DFT results

Within GGA-PBEsol, hexagonal close-packed ruthenium (remark: not checked against measurements) is found to have an AFS (sum of spin-up and spin-down) of 66.8 Å⁻², an average carrier speed at the Fermi level of 7.44 ×10⁵ m/s and a N(EF) of 0.779 states/(eV atom).

Within r²SCAN with spin–orbit coupling, B20 CoSi in P213 (remark: not checked against measurements) is found to have an AFS (sum of spin-up and spin-down) of 2.66 Å⁻², an average carrier speed at the Fermi level of 1.77 ×10⁵ m/s and a N(EF) of 0.140 states/(eV atom).

orthorhombic CoW₂B₂ in Immm was studied in r²SCAN with spin–orbit coupling (remark: not checked against measurements), where its AFS (sum of spin-up and spin-down) equals 27.8 Å⁻², its average carrier speed at the Fermi level equals 3.95 ×10⁵ m/s and its N(EF) equals 0.506 states/(eV atom).

cubic Cu₄MgY in F-43m was studied in GGA-PBEsol (remark: not checked against measurements), where its AFS (sum of spin-up and spin-down) equals 23.9 Å⁻², its average carrier speed at the Fermi level equals 5.49 ×10⁵ m/s and its N(EF) equals 0.423 states/(eV atom).

ε-InAu₃ (with the a axis shorter than b) was studied in r²SCAN with spin–orbit coupling (remark: not checked against measurements), where its AFS (sum of spin-up and spin-down) equals 31.1 Å⁻², its average carrier speed at the Fermi level equals 12.4 ×10⁵ m/s and its N(EF) equals 0.297 states/(eV atom).

tetragonal magnesium in I4/mmm was studied in TASK (remark: not checked against measurements; the lattice has imaginary phonons at 295 K in one or more functionals), where its AFS (sum of spin-up and spin-down) equals 31.9 Å⁻², its average carrier speed at the Fermi level equals 12.9 ×10⁵ m/s and its N(EF) equals 0.368 states/(eV atom).

cubic IrMo₃ in Pm-3n was studied in TASK (remark: not checked against measurements; the lattice has imaginary phonons at 295 K in one or more functionals), where its AFS (sum of spin-up and spin-down) equals 34.2 Å⁻², its average carrier speed at the Fermi level equals 3.86 ×10⁵ m/s and its N(EF) equals 1.04 states/(eV atom).

L12 MgAg3 in Pm-3m was studied in HSE (remark: not checked against measurements), where its AFS (sum of spin-up and spin-down) equals 35.3 Å⁻², its average carrier speed at the Fermi level equals 15.5 ×10⁵ m/s and its N(EF) equals 0.251 states/(eV atom).

orthorhombic Rh₂Si in Pnma was studied in HSE (remark: not checked against measurements; this method has a lower state, which isn't used), where its AFS (sum of spin-up and spin-down) equals 19.0 Å⁻², its average carrier speed at the Fermi level equals 3.58 ×10⁵ m/s and its N(EF) equals 0.512 states/(eV atom).

Within GGA-PBEsol, cubic AlPdLi₂ in F-43m (remark: not checked against measurements) is found to have an AFS (sum of spin-up and spin-down) of 37.4 Å⁻², an average carrier speed at the Fermi level of 9.27 ×10⁵ m/s and a N(EF) of 0.366 states/(eV atom).

Within r²SCAN with spin–orbit coupling, tetragonal dihafnium silicide in I4/mcm (remark: not checked against measurements) is found to have an AFS (sum of spin-up and spin-down) of 14.7 Å⁻², an average carrier speed at the Fermi level of 5.25 ×10⁵ m/s and a N(EF) of 0.392 states/(eV atom).

Within GGA-PBEsol, B2 ruthenium aluminide in Pm-3m (remark: not checked against measurements) is found to have an AFS (sum of spin-up and spin-down) of 55.2 Å⁻², an average carrier speed at the Fermi level of 7.02 ×10⁵ m/s and a N(EF) of 0.793 states/(eV atom).

Cu3Ti-type SnCu₃ (with the a axis shorter than b) was studied in RPBE (remark: not checked against measurements), where its AFS (sum of spin-up and spin-down) equals 29.4 Å⁻², its average carrier speed at the Fermi level equals 10.4 ×10⁵ m/s and its N(EF) equals 0.273 states/(eV atom).

Within HSE, tetragonal InPd₂Hf₂ in P4/mbm (remark: not checked against measurements; the lattice has imaginary phonons at 295 K in one or more functionals) is found to have an AFS (sum of spin-up and spin-down) of 18.5 Å⁻², an average carrier speed at the Fermi level of 6.11 ×10⁵ m/s and a N(EF) of 0.413 states/(eV atom).

Within RPBE, alpha-molybdenum disilicide in I4/mmm (remark: not checked against measurements) is found to have an AFS (sum of spin-up and spin-down) of 5.55 Å⁻², an average carrier speed at the Fermi level of 5.96 ×10⁵ m/s and a N(EF) of 0.0815 states/(eV atom).

cubic RuLu in Pm-3m was studied in GGA-PBEsol (remark: not checked against measurements), where its AFS (sum of spin-up and spin-down) equals 46.7 Å⁻², its average carrier speed at the Fermi level equals 7.02 ×10⁵ m/s and its N(EF) equals 1.05 states/(eV atom).

hexagonal Ag₅Sr in P6/mmm was studied in r²SCAN with spin–orbit coupling (remark: not checked against measurements), where its AFS (sum of spin-up and spin-down) equals 25.5 Å⁻², its average carrier speed at the Fermi level equals 10.2 ×10⁵ m/s and its N(EF) equals 0.357 states/(eV atom).

Within RPBE, B2 ScAl in Pm-3m (remark: not checked against measurements) is found to have an AFS (sum of spin-up and spin-down) of 15.6 Å⁻², an average carrier speed at the Fermi level of 5.03 ×10⁵ m/s and a N(EF) of 0.407 states/(eV atom).

Within RPBE, L12 NbRu3 in Pm-3m (remark: not checked against measurements) is found to have an AFS (sum of spin-up and spin-down) of 61.7 Å⁻², an average carrier speed at the Fermi level of 5.99 ×10⁵ m/s and a N(EF) of 1.11 states/(eV atom).

beta-brass (ZnCu) in Pm-3m was studied in GGA-PBEsol (remark: not checked against measurements), where its AFS (sum of spin-up and spin-down) equals 43.3 Å⁻², its average carrier speed at the Fermi level equals 13.6 ×10⁵ m/s and its N(EF) equals 0.244 states/(eV atom).

Within GGA-PBEsol, delta′-Al3Li in Pm-3m (remark: not checked against measurements) is found to have an AFS (sum of spin-up and spin-down) of 38.4 Å⁻², an average carrier speed at the Fermi level of 12.4 ×10⁵ m/s and a N(EF) of 0.321 states/(eV atom).

orthorhombic AgCa in Cmcm was studied in r²SCAN with spin–orbit coupling (remark: not checked against measurements), where its AFS (sum of spin-up and spin-down) equals 22.3 Å⁻², its average carrier speed at the Fermi level equals 7.07 ×10⁵ m/s and its N(EF) equals 0.650 states/(eV atom).

tetragonal Ni₂HfSi₂ in I4/mmm was studied in LAK (remark: not checked against measurements), where its AFS (sum of spin-up and spin-down) equals 31.0 Å⁻², its average carrier speed at the Fermi level equals 5.92 ×10⁵ m/s and its N(EF) equals 0.469 states/(eV atom).

tetragonal ordered PtCd₀.₅Zn₀.₅ in P4/mmm was studied in TASK (remark: not checked against measurements), where its AFS (sum of spin-up and spin-down) equals 26.2 Å⁻², its average carrier speed at the Fermi level equals 13.2 ×10⁵ m/s and its N(EF) equals 0.215 states/(eV atom).

HfRh3 in Pm-3m was studied in r²SCAN with spin–orbit coupling (remark: not checked against measurements), where its AFS (sum of spin-up and spin-down) equals 40.8 Å⁻², its average carrier speed at the Fermi level equals 5.60 ×10⁵ m/s and its N(EF) equals 0.804 states/(eV atom).

Within r²SCAN, trigonal In₃Pd₂ in P-3m1 (remark: not checked against measurements) is found to have an AFS (sum of spin-up and spin-down) of 20.6 Å⁻², an average carrier speed at the Fermi level of 10.2 ×10⁵ m/s and a N(EF) of 0.267 states/(eV atom).

Within r²SCAN, L12 Ir₃Zr (remark: not checked against measurements) is found to have an AFS (sum of spin-up and spin-down) of 36.4 Å⁻², an average carrier speed at the Fermi level of 6.71 ×10⁵ m/s and a N(EF) of 0.605 states/(eV atom).

half-Heusler SnCuMg was studied in r²SCAN (remark: not checked against measurements), where its AFS (sum of spin-up and spin-down) equals 28.6 Å⁻², its average carrier speed at the Fermi level equals 11.1 ×10⁵ m/s and its N(EF) equals 0.328 states/(eV atom).

L12 LaSn3 in Pm-3m was studied in HSE (remark: not checked against measurements; the lattice has imaginary phonons at 295 K in one or more functionals), where its AFS (sum of spin-up and spin-down) equals 31.6 Å⁻², its average carrier speed at the Fermi level equals 11.1 ×10⁵ m/s and its N(EF) equals 0.555 states/(eV atom).

Within RPBE, Li2PdGa in F-43m (remark: not checked against measurements) is found to have an AFS (sum of spin-up and spin-down) of 35.3 Å⁻², an average carrier speed at the Fermi level of 8.97 ×10⁵ m/s and a N(EF) of 0.379 states/(eV atom).

Within r²SCAN, hexagonal AlTi₂N in P6₃/mmc (remark: not checked against measurements) is found to have an AFS (sum of spin-up and spin-down) of 22.2 Å⁻², an average carrier speed at the Fermi level of 4.34 ×10⁵ m/s and a N(EF) of 0.458 states/(eV atom).

tetragonal zirconium trialuminide (D023 structure) was studied in r²SCAN with spin–orbit coupling (remark: not checked against measurements), where its AFS (sum of spin-up and spin-down) equals 15.9 Å⁻², its average carrier speed at the Fermi level equals 7.78 ×10⁵ m/s and its N(EF) equals 0.238 states/(eV atom).